amorphous InGaZnO4 of low density (5.24 g/cm³), O atom (bonded to 2 In and 1 Zn; 3.59 Å from the defect) at interstitial H (charge -1; as a hydroxyl; nearest metals In at 2.4 Å, In at 2.5 Å, Zn at 2.6 Å, Zn at 2.8 Å and Ga at 3.1 Å)
functional: HSE06 on r2SCAN geometries
remark: such values missed their lab check; a learned potential made the glass; metals trap two of the electrons, and in HSE06 such forms are almost never as stable as charge +1; includes a lasting rearrangement of the glass
¹⁷O NMR quadrupolar coupling parameter C_Q: 6.13 MHz